reaction Al(N(CH3)2)2(Cp)* → Al(N(CH3)2)2* + (Cp)* on Al/Cu-terminated θ-CuAl2(101)
functional: harmonic transition-state theory on optB88-vdW//rev-vdW-DF2
remark: the same calculation in rev-vdW-DF2 missed its lab check on barriers; the surface itself rearranges; the saddle has no imaginary mode on a rigid slab
base-10 logarithm of the forward reaction rate constant in s⁻¹ at 200 °C: 9.6
base-10 logarithm of the forward reaction rate constant in s⁻¹ at 300 °C: 10.2
base-10 logarithm of the forward reaction rate constant in s⁻¹ at 400 °C: 10.7

InAlP₂:Cd (P-4m2, 12.5% of In sites, [Cd] = 1.4×10²¹ cm⁻³), ordered alloy, periodic array of neutral dopants, at the undoped r2SCAN lattice, no spin-orbit coupling
functional: HSE06 on r²SCAN geometries
remark: this method missed its lab check
calculated Δ(EC − EV) on doping for the host-like band edges: -0.074 eV

amorphous InGaZnO₄ slab bearing 6.9 OH per square nanometer of surface, band of the Ga-O stretch of O bonded to Ga, In and Zn (mixed with the Zn-O stretch of O bonded to two Ga and two Zn; one mode per cell) at the reacting site before the step O-H* + O-ZnEt* → (O)2Zn* + C2H6 (earlier: ZnEt2 binds at O-H and loses Et as C2H6), 1.2 nm² cell
functional: r²SCAN+rVV10
remark: not checked against measurements; one small patch, and a learned potential made the glass; less sure, as it couples to atoms that were held
infrared intensity per cell for polarization perpendicular to the surface: 16 km/mol

theta-Al2O3 (C2/m), Hf on Al's site next to a vacancy of Al, charge 0, spin 1, on the Al site with 4 O at a mean 1.77 Å and the Al site with 4 O at a mean 1.77 Å, about Cs symmetry, nucleus: Al with 4 O at 1.75 to 1.79 Å, 3.17 Å from the atom with the most spin, mean of 2 alike
functional: r²SCAN on HSE06 geometries
remark: the ground state is unsure; the isotropic part lacks core polarization
isotropic hyperfine parameter a for ²⁷Al: -2.24 MHz
²⁷Al anisotropic hyperfine constant b (A∥ = a + 2b): 0.24 MHz

α-quartz SiO2 (P3221), Ge on Si's site next to interstitial Cu, charge +2, spin 1/2, about C1 symmetry, nucleus: O with 1 Si at 1.68 Å, 1 Ge at 1.78 Å and 1 Cu at 2.16 Å, 2.16 Å from the atom with the most spin
functional: HSE
a_iso(¹⁷O): -29.0 MHz
uniaxial hyperfine constant b of the oxygen-17 nucleus (A∥ = a + 2b): -7.81 MHz
N↑ − N↓ in the atom's Voronoi cell: 0.040 electrons
s contribution to the site's PAW-sphere spin magnetisation: 0.004 electrons
atomic p spin population ρp (PAW sphere): 0.035 electrons

zinc-blende ZnS (F-43m), P on S's site, net spin 1 μB at charge 0 and 0 μB at charge -1
functional: HSE
remark: such barriers missed their lab check, and real ones can be far lower
classical electron capture barrier at charge 0 from the configuration coordinate diagram: 1.38 eV
non-radiative electron-capture barrier by Marcus theory, starting from charge state 0: 2.35 eV
nonradiative hole capture barrier in the Marcus approximation, charge state -1 before capture: 0.08 eV

titanium (Ti) (P6₃/mmc), cleavage fracture on (112̄0) planes, cut between atomic planes 1.47 Å apart
functional: r²SCAN
remark: in r2SCAN the structure is unstable, or nearly so, even before it's strained; r2SCAN probably overstates the clean faces' magnetism
cohesive stress at a rigid separation of 1.9 Å: 11.5 GPa
cohesive stress at a rigid separation of 2.6 Å: 6.38 GPa
cohesive stress at a rigid separation of 3.6 Å: 2.19 GPa

clean Cu(110) + 1.4 S/nm², recoil ejection of S from the surface, kick along the outward normal to the S atom, which has 5 S-Cu bonds to the surface and is outermost, 0.72 nm² cell at 0 K, one trajectory after a recoil of 5.627 eV
functional: r²SCAN molecular dynamics
out-of-plane kinetic energy of the sulfur atom at 9.2 fs: 4.93 eV
out-of-plane kinetic energy of the sulfur atom at 19.82 fs: 3.42 eV
out-of-plane kinetic energy of the sulfur atom at 33.22 fs: 1.87 eV
out-of-plane kinetic energy of the sulfur atom at 48.09 fs: 1.12 eV
out-of-plane kinetic energy of the sulfur atom at 71.66 fs: 0.58 eV
out-of-plane kinetic energy of the sulfur atom at 101.38 fs: 0.32 eV